PBEsol predicts that tetragonal Sn3Pb2BaO9 (P4/mmm, #123) ([110] axis strained uniaxially by +1.5%) has a lattice constant a of 4.115 Å, a lattice constant c of 12.23 Å, a density of 8.438 g/cm³, a mean distance to the nearest neighbour of 2.212 Å, a shortest distance from O to its first shell of neighbours of 2.025 Å and a longest distance from O to its first shell of neighbours of 2.062 Å.